According to PBEsol on HSE06 geometries, a hydrogen interstitial paired with a tin substitutional on silicon in α-quartz SiO2 (charge 0, spin 1/2, about C1 symmetry, nucleus: O with 1 Si at 1.59 Å and 1 Sn at 1.94 Å, 1.94 Å from the atom with the most spin) has a ¹⁷O isotropic hyperfine coupling constant of -89.4 MHz, an anisotropic part b of the ¹⁷O hyperfine interaction (A∥ = a_iso + 2b) of -18.6 MHz, an oxygen-17 quadrupole coupling constant (QCC) of -5.03 MHz and a Voronoi atomic spin population ρ of 0.119 electrons. At the r²SCAN on HSE06 geometries level, a hafnium self-interstitial in monoclinic HfO2 (charge -1, spin 1/2, about C1 symmetry, nucleus: O with 4 Hf at 2.10 to 2.26 Å, 3.26 Å from the atom with the most spin) (remark: in a test radical the isotropic part was over 25% off the all-electron value) shows a ¹⁷O isotropic hyperfine coupling constant of -23.3 MHz and an anisotropic part b of the ¹⁷O hyperfine interaction (A∥ = a_iso + 2b) of -4.78 MHz.